Calculated properties

Within PET-OMat-S (machine-learned potential), a (010)-oriented orthorhombic ZrTi2N3 surface in Immm (4.4 Å thick film) is found to have a surface formation energy of 1.16 J/m2.
The neutral Ge vacancy (next to 3 C) in hexagonal Ge3C in P63mc (Ge-rich environment, 32 atoms per supercell) was studied in PBE+D3 (remark: doubtful: it includes the strain energy of another functional's geometry), where its formation energy equals -0.67 eV.
cubic Li4Zn4As3P in P-43m was studied in RPBE, where its hole effective mass m_h* harmonically averaged over directions equals 0.132 mₑ and its mixing energy relative to LiZnP and LiZnAs in the F-43m structure equals 3.768 meV/atom.
Within PET-OMat-S (machine-learned potential), hexagonal Mn3In in P-6m2 is found to have a volume of 14.9 Å^3/atom.
Within PET-MAD-S 1.6 (machine-learned potential), Na2LiTe3 in Cmcm is found to have a volume of 29.7 Å^3/atom.
A sheet of tetradymite-type Sb2SeTe2 in R-3m (2 layers) was studied in rVV10, where its CBM depth below vacuum equals 4.68 eV.
monoclinic InAlO3 in C2/m was studied in PBEsol, where its length of lattice vector a equals 12.84 Å, its b-axis lattice constant equals 3.175 Å, its c equals 5.927 Å, its crystal density equals 5.318 g cm⁻³, its mean distance to the closest neighbouring atom equals 1.848 Å and its angle β between the conventional lattice vectors a and c equals 101.3 °.
The neutral Se vacancy in rhombohedral MgGeSSe in R3m (periodic cell with 28 atoms) was studied in PBE, where its average outward relaxation of the first-neighbor shell around the defect equals -0.089 Å and its maximum displacement of a host atom from its unrelaxed position equals 0.455 Å.